crystal; symmetry; system; functional; result
monoclinic barium carbonate; -; -; r2SCAN meta-GGA; "distance from carbon to the closest atom in its first coordination shell 1.288 Å; first-shell C bond distance (max.) 1.291 Å"
CsRbNaAlH6; F-43m; +0.5% biaxial strain in the (001) plane; r2SCAN meta-GGA; "E_strain 0.104 meV/atom; average in-plane stress (tensile positive) 0.220 GPa"
KTaN₂; I4̄2d, #122; -; vdW-DF2; cell volume per atom 19.4 Å3/atom
SbScO₃; R3m, #160; -; MACE-MPA-0 (machine-learned potential); cell volume per atom 15.4 Å3/atom